Simulation summary

## LiAgSe (space group Cmme, orthorhombic)
rSCAN results
harmonic average of the effective mass of holes over crystal directions: 0.491 m0

## HfRuIBr5 (space group Cm)
rVV10 results
remark: doubtful
harmonic average of the effective mass of holes over crystal directions: 5.123 m0

## MgCd2Zn3Te6 (space group Pmm2, orthorhombic)
DFT (r2SCAN) results
harmonic average of the effective mass of holes over crystal directions: 0.280 m0

## Sr3PbO4 (space group Amm2, orthorhombic)
rVV10 results
harmonic average of the effective mass of holes over crystal directions: 0.217 m0
highest zone-center phonon frequency of the computed cell: 281.2 cm-1

## HgTlBiSnBr4 (space group Cm, monoclinic)
DFT-PBEsol results
remark: doubtful: it relaxed to a cell whose proportions differ from the given one's by over 8%
harmonic average of the effective mass of holes over crystal directions: 0.615 m0

## LiHgBr3 (space group C2/m, monoclinic)
mTASK results
harmonic average of the effective mass of holes over crystal directions: 1.333 m0

## Ag2Na3H5 (space group C2/m)
DFT (r2SCAN) results
remark: doubtful
harmonic average of the effective mass of holes over crystal directions: 0.944 m0

## YAgS2 (space group P-42_1m, tetragonal)
r2SCAN+D3(BJ) results
harmonic average of the effective mass of holes over crystal directions: 0.658 m0

## ZrHf2S2Se4 (space group P3m1, trigonal)
r2SCAN+D3(BJ)+SOC results
harmonic average of the effective mass of holes over crystal directions: 0.264 m0

## Zn6SnO8 (space group Fm-3m, cubic)
LDA+U results
remark: doubtful
harmonic average of the effective mass of holes over crystal directions: 0.974 m0

## B4P2AsSb (space group Amm2, orthorhombic)
DFT-PBEsol results
harmonic average of the effective mass of holes over crystal directions: 0.253 m0
polycrystalline shear modulus in the Voigt-Reuss-Hill approximation: 124.0 GPa
VRH Young's modulus: 288.0 GPa
Poisson's ratio (Hill): 0.161
empirically estimated Vickers hardness: 18.73 GPa

## Gd5ScTeO12 (space group P1, triclinic)
hybrid DFT (HSE06) results
remark: doubtful
harmonic average of the effective mass of holes over crystal directions: 2.031 m0

## CaMg3Sb2N6 (space group P1, triclinic)
HLE17 results
remark: doubtful
harmonic average of the effective mass of holes over crystal directions: 4.271 m0

## ordered Mg0.25Cd0.5Zn0.25Se (space group Pmm2, orthorhombic)
DFT (r2SCAN) results
harmonic average of the effective mass of holes over crystal directions: 0.332 m0

## LaAl2GaN4 (space group Pmm2, orthorhombic)
DFT-PBEsol results
harmonic average of the effective mass of holes over crystal directions: 1.037 m0
polycrystalline shear modulus in the Voigt-Reuss-Hill approximation: 54.87 GPa
VRH Young's modulus: 147.0 GPa
Poisson's ratio (Hill): 0.339
polycrystalline longitudinal elastic wave velocity vl: 6.603 km s⁻¹

## SnPtO4 (space group I4_1md, tetragonal)
AM05 results
harmonic average of the effective mass of holes over crystal directions: 2.024 m0